Compound & Space group & System & Functional & Remark & Result & lab value \\
\hline
TlI & Fm-3m & (110) surface, 7.6 Å film & DFT-PBE & - & surface energy σ 0.15 J/m2 & - \\
rhombohedral ordered Ga₀.₈Al₀.₂Sb & #160 & - & SevenNet-l3i5+D3(BJ) (machine-learned potential) & without LO-TO splitting & highest-frequency Γ mode without LO–TO splitting 302 cm-1 & - \\
orthorhombic ordered Ta₀.₂₅Nb₀.₇₅O₂ & #65 & V_Nb⁰ (site 2 of 2), 24-atom cell & DFT-PBEsol & - & density of states N(E) averaged over approximately EF ± 0.4 eV 0.197 states/eV per atom & - \\
SbInSeTe₂ & - & Te_Se⁰ in a sheet, 35-atom cell & DFT-PBEsol & doubtful & electron affinity χ 4.36 eV & - \\
HfZrN2 & P4/mmm & (110) surface, 4.5 Å film & DFT-PBE & - & density of states N(E) averaged over approximately EF ± 0.2 eV 0.471 states/eV per atom & - \\
HfWCN & P3m1 & neutral C-on-N antisite, 36-atom cell & LAK & - & density of states N(E) averaged over approximately EF ± 0.4 eV 0.388 states/eV per atom & - \\
tetragonal LaIrIn₅ & #123 & - & DFT-PBE & - & density of states N(E) averaged over approximately EF ± 0.4 eV 0.393 states/eV per atom & - \\
hexagonal HfMoN₂ & #187 & V_Hf⁰, 32-atom cell, from the pure elements & PET-MAD-S 1.6 (machine-learned potential) & - & formation energy E_f 2.22 eV & - \\
tetragonal SrMgSe₂ & #123 & - & PET-OMAD-S (machine-learned potential) & - & minimum optical phonon frequency ω_min at the Γ point (imaginary modes negative) -51.26 cm-1 & - \\
rutile-type chromium dioxide & - & - & DFT-PBEsol & - & density of states N(E) averaged over approximately EF ± 0.4 eV 0.345 states/eV per atom; spin polarization near EF 97.53 %; largest atomic spin magnetic moment 2.064 Bohr magnetons & - \\
ordered AlTe₀.₅Se₀.₅ & - & As_Te (site 3 of 3) in a sheet, 11.1% As & PBE+D3(BJ) & - & ionization potential 5.08 eV & - \\
beta-lithium arsenate & - & - & HSE06@PBE & - & computed bandgap 6.05 eV & - \\
WO2F2 & Pmc21 & sheet, 2 layers & rev-vdW-DF2 & - & ionization potential 9.03 eV & - \\
zinc-blende ZnO & - & V_O⁰, 32-atom cell, O-rich & DFT-PBEsol & - & formation energy E_f 3.79 eV & - \\
cubic silicon diphosphide(001) & - & 11.4 Å film & DFT-r2SCAN & - & work function Φ 5.03 eV & - \\
orthorhombic HfNF & #31 & - & GLLB-SC & - & computed bandgap 4.81 eV & - \\
ThHf2O6 & P-31m & N substituting for O, 16.7% N & DFT (LDA) & - & total spin moment ms of the cell 1 Bohr magnetons; largest atomic spin magnetic moment 0.476 Bohr magnetons & - \\
TaNbSe₂Te₂ & - & sheet & DFT-HSE06 & doubtful: this k-mesh is coarse for a metal & work function Φ 5.18 eV & - \\
Cu (copper) & - & Hᵢ⁰, 27-atom cell & DFT-PBE & - & density of states N(E) averaged over approximately EF ± 0.4 eV 0.277 states/eV per atom & - \\
monoclinic YSc₂In₂N₅ & #12 & V_N⁰ (next to 3 In, 1 Sc and 2 Y), 30-atom cell & DFT-PBE & - & computed max. energy gap near EF 0.831 eV; computed E_gap (HOMO-LUMO) 0.000 eV & - \\
tetragonal FeCoO₂ & #123 & - & DFT-PBEsol & not the ground state & total magnetic moment per atom 1.73 μ_B/atom & - \\
chalcopyrite zinc tin phosphide(110) & #122 & 6.0 Å film & HSE06@PBE & - & computed direct band gap 1.022 eV & ZnSnP2 (chalcopyrite, I-42d): band gap 1.45 eV (300 K, direct, undoped) \\
monoclinic MoAg(010) & #11 & 12.3 Å film & r2SCAN+SOC & - & work function Φ 4.48 eV & - \\
rhombohedral WTe₂ (tungsten ditelluride) & #160 & - & rVV10 & - & formation energy per atom 0.03 eV/atom & WTe2 (Pmn21): formation enthalpy -38 kJ/mol (single crystal, 298.15 K, fluorine combustion calorimetry) \\